First-principles data

r2SCAN+D3(BJ) run on BiSbTe3 (#160), isolated sheet, 2 layers (remark: doubtful) finished: EA = 4.34 eV
revPBE run on ZrSSe, isolated sheet finished: EA = 5.04 eV
DFT-PBEsol run on CO2 (P3121), (0001) surface, 4.6 Å film finished: EA = 3.77 eV
HSE06@PBE run on AlGa2As3 (Cmc21), (010) surface, 3.5 Å film finished: EA = 3.03 eV